compound & symmetry & case & functional & magnetic moment of Re (at the transition state) [μB] & relaxation volume (at the transition state) [Å³] & shortest Re-Si distance (at the transition state) [Å] & shortest Re-W distance (at the transition state) [Å] \\
\hline
tetragonal WSi2 & I4/mmm, #139 & rhenium interstitial migration & DFT-r2SCAN & 0 & 31.9 & 2.15 & 2.40 \\